crystal	system	method	remark	NQCC C_Q for ¹⁷O [MHz]	EFG asymmetry parameter η
a-InGaZnO₄ model prepared by cooling at 270 K/ps	O atom (bonded to 2 Ga and 1 Zn; 3.23 Å from the defect) at interstitial H (charge -1; as H on metal; nearest metals Ga at 1.6 Å, Zn at 2.3 Å, Zn at 2.5 Å, In at 3.1 Å and Ga at 3.1 Å)	r²SCAN	such values missed their lab check; a learned potential made the glass; usually not the lowest form at this charge	5.57	0.85